Computed values

With GGA-PBEsol, we obtain for AlBiTe3 (space group P2_1/m) a minimum optical phonon frequency ω_min at the Γ point (imaginary modes negative) of 22.12 cm-1. Calculations on CCrMoSi2Y2 (space group Cm) with PET-OMat-S (machine-learned potential) yield a minimum optical phonon frequency ω_min at the Γ point (imaginary modes negative) of 146.3 cm-1. With MACE-MPA-0 (machine-learned potential), we obtain for La6NO5 (space group C2/m) a minimum optical phonon frequency ω_min at the Γ point (imaginary modes negative) of 94.70 cm-1. With EAM (force field), we obtain for AlMgPdPt (space group F-43m) a minimum optical phonon frequency ω_min at the Γ point (imaginary modes negative) of 104.5 cm-1. With rVV10, we obtain for W3MoS4Te4 (space group Cm) a minimum optical phonon frequency ω_min at the Γ point (imaginary modes negative) of 59.42 cm-1. Calculations on CuIn3Ir2Mg3 (space group P-62m) with PET-MAD-S 1.6 (machine-learned potential) yield a minimum optical phonon frequency ω_min at the Γ point (imaginary modes negative) of 76.92 cm-1. Calculations on Ge2LaNi2Ti (space group P-3m1) with GGA-PBEsol yield a minimum optical phonon frequency ω_min at the Γ point (imaginary modes negative) of 111.5 cm-1. With GGA-PBEsol, we obtain for BFe2SiY (space group I4mm) (remark: doubtful: it relaxed to a cell whose proportions differ from the given one's by over 8%) a minimum optical phonon frequency ω_min at the Γ point (imaginary modes negative) of 181.6 cm-1. With EAM (force field), we obtain for Ag9Cu (space group P4/mmm) a minimum optical phonon frequency ω_min at the Γ point (imaginary modes negative) of 34.64 cm-1. With EAM (force field), we obtain for Al3CuTi2 (space group P6_3/mmc) (remark: doubtful: it relaxed to a cell whose proportions differ from the given one's by over 8%) a minimum optical phonon frequency ω_min at the Γ point (imaginary modes negative) of -49.07 cm-1. Calculations on Hf2NbCN2 (space group I4mm) with PET-OMat-S (machine-learned potential) yield a minimum optical phonon frequency ω_min at the Γ point (imaginary modes negative) of 122.3 cm-1. With PET-OMat-S (machine-learned potential), we obtain for Cu3P2Y (space group C2/m) a minimum optical phonon frequency ω_min at the Γ point (imaginary modes negative) of 72.32 cm-1.